{"compound": "B2AsN", "space_group": "P-4m2", "system": "+1.5% (001) biaxial strain, out-of-plane dimension fixed", "method": "DFT (LDA)", "strain energy [meV atom⁻¹]": 6.271, "average in-plane stress (tensile positive) [GPa]": 7.319}
{"compound": "AlGa2P2As", "space_group": "P3m1", "system": "under biaxial strain of +2.4% in the (0001) plane", "method": "DFT-r2SCAN", "strain energy [meV atom⁻¹]": 13.61, "average in-plane stress (tensile positive) [GPa]": 4.234}
{"compound": "Al2B3N5", "space_group": "Imm2", "system": "+2% biaxial strain in the (001) plane, other dimensions held", "method": "PET-OMAD-S+D3(BJ) (machine-learned potential)", "strain energy [meV atom⁻¹]": 11.59, "average in-plane stress (tensile positive) [GPa]": 12.04}
{"compound": "Hg3MgS4", "space_group": "P3m1", "system": "strained +6.75% in shear between [1-100] and [0001]", "method": "vdW-DF-cx", "strain energy [meV atom⁻¹]": 3.435, "shearing stress [GPa]": 0.643}
{"compound": "PtTiSi", "space_group": "F-43m", "system": "under biaxial strain of +2% in the (110) plane", "method": "PET-MAD-S 1.6 (machine-learned potential)", "strain energy [meV atom⁻¹]": 12.53, "average in-plane stress (tensile positive) [GPa]": 5.648}
{"compound": "In2CuGa3O6", "space_group": "C2/m", "system": "+3% biaxial strain in the (001) plane", "method": "DFT-HSE06", "remark": "doubtful: this method may have relaxed the cell to another structure than the given one", "strain energy [meV atom⁻¹]": 8.411, "average in-plane stress (tensile positive) [GPa]": 4.074}
{"compound": "ferroelectric orthorhombic HfO2", "system": "under biaxial strain of -2% in the (001) plane", "method": "DFT-r2SCAN", "strain energy [meV atom⁻¹]": 14.05, "average in-plane stress (tensile positive) [GPa]": -10.42}
{"compound": "ScSbO4", "space_group": "Cmmm", "system": "under uniaxial strain of +1.6% in the [010] direction", "method": "DFT-r2SCAN", "strain energy [meV atom⁻¹]": 2.463, "axial stress under uniaxial loading (tensile positive) [GPa]": 4.424}
{"compound": "Ca2BaBr6", "space_group": "P-31m", "system": "under uniaxial strain of -1.2% in the [0001] direction", "method": "DFT-r2SCAN", "strain energy [meV atom⁻¹]": 0.218, "axial stress under uniaxial loading (tensile positive) [GPa]": -0.158}
{"compound": "Sc4PSe3", "space_group": "Pm-3m", "system": "under biaxial strain of -1% in the (111) plane", "method": "DFT-HSE06", "strain energy [meV atom⁻¹]": 1.848, "average in-plane stress (tensile positive) [GPa]": -1.474}
{"compound": "rhombohedral graphite (C)", "system": "under biaxial strain of -1.2% in the (0001) plane", "method": "vdW-DF3-opt2", "strain energy [meV atom⁻¹]": 10.56, "average in-plane stress (tensile positive) [GPa]": -16.05}
{"compound": "ZnCs2F5", "space_group": "P4/mmm", "system": "under biaxial strain of +1% in the (001) plane", "method": "DFT-HSE06", "strain energy [meV atom⁻¹]": 0.517, "average in-plane stress (tensile positive) [GPa]": 0.310}
{"compound": "ZnCuAgSiSe4", "space_group": "I-4", "system": "under biaxial strain of -0.5% in the (100) plane", "method": "DFT-r2SCAN", "strain energy [meV atom⁻¹]": 0.244, "average in-plane stress (tensile positive) [GPa]": -0.353}
{"compound": "Be2STe", "space_group": "I-42d", "system": "under biaxial strain of +1.2% in the (001) plane", "method": "DFT-PBEsol", "strain energy [meV atom⁻¹]": 2.044, "average in-plane stress (tensile positive) [GPa]": 1.514}
{"compound": "B2NP", "space_group": "Pmc21", "system": "-3.6% biaxial strain in the (100) plane", "method": "DFT-PBEsol", "strain energy [meV atom⁻¹]": 47.75, "average in-plane stress (tensile positive) [GPa]": -25.98}
{"compound": "rhombohedral Ca3SiO5", "space_group": "R3m", "system": "under biaxial strain of -2.4% in the (10-10) plane", "method": "rigid-ion Morse (force field)", "strain energy [meV atom⁻¹]": 9.128, "average in-plane stress (tensile positive) [GPa]": -4.496}
{"compound": "CuAlSnSe4", "space_group": "I-4", "system": "+1% biaxial strain in the (001) plane", "method": "DFT-PBEsol", "strain energy [meV atom⁻¹]": 0.779, "average in-plane stress (tensile positive) [GPa]": 0.505}
{"compound": "ZnCdS2", "space_group": "R3m", "system": "under uniaxial strain of -0.8% in the [0001] direction", "method": "DFT-r2SCAN", "strain energy [meV atom⁻¹]": 0.466, "axial stress under uniaxial loading (tensile positive) [GPa]": -0.738}
{"compound": "4H-SiC", "space_group": "P63mc", "system": "under biaxial strain of -1.2% in the (0001) plane", "method": "DFT (LDA)", "strain energy [meV atom⁻¹]": 5.799, "average in-plane stress (tensile positive) [GPa]": -7.766}
{"compound": "CaSrBr2", "space_group": "R-3m", "system": "under uniaxial strain of -1.5% in the [1-100] direction", "method": "PET-OMat-S (machine-learned potential)", "strain energy [meV atom⁻¹]": 0.535, "axial stress under uniaxial loading (tensile positive) [GPa]": -0.261}
{"compound": "Zn4InGaO7", "space_group": "P63/mmc", "system": "-2.4% biaxial strain in the (11-20) plane", "method": "SevenNet-0 (machine-learned potential)", "strain energy [meV atom⁻¹]": 8.601, "average in-plane stress (tensile positive) [GPa]": -4.536}
{"compound": "ZnSe", "system": "under uniaxial strain of -3% in the [111] direction", "method": "GAM", "strain energy [meV atom⁻¹]": 6.265, "axial stress under uniaxial loading (tensile positive) [GPa]": -2.585}
{"compound": "Zn3S2Se", "space_group": "P3m1", "system": "under biaxial strain of -1.5% in the (0001) plane", "method": "Stillinger-Weber (force field)", "strain energy [meV atom⁻¹]": 3.958, "average in-plane stress (tensile positive) [GPa]": -2.101}
{"compound": "CdBe4Te5", "space_group": "I-4m2", "system": "under uniaxial strain of +0.8% in the [001] direction", "method": "DFT-PBEsol", "strain energy [meV atom⁻¹]": 0.315, "axial stress under uniaxial loading (tensile positive) [GPa]": 0.526}